Simulation summary

## ScMn₆Sn₆ in P6/mmm, no. 191, Cr in dilute solid solution
r2SCAN meta-GGA results
remark: it replaces Mn; with a chemical potential of -0.1 eV for the replaced atom
dissolution energy from the elemental solute: 0.26 eV